Computed values

At the r2SCAN+rVV10 level, the band of the antisymmetric Ta-O stretch of OH bonded to Ta (mixed with the bend of OH bonded to Ta; one mode per cell) at the reacting site before the step Ta-O-H* + HfCl4 → Ta-O-HfCl3* + HCl (earlier: TaCl5 binds at O-H and loses Cl as HCl, then H2O replaces the grafted group's Cl with OH, releasing HCl (four times)) on hydroxylated (101) face of α-cristobalite SiO<sub>2</sub> with 4.9 OH nm⁻² present as single silanols (1.6 nm² surface cell) (remark: such values missed their lab check in r2SCAN+rVV10) shows a harmonic vibrational frequency of 542 cm^-1.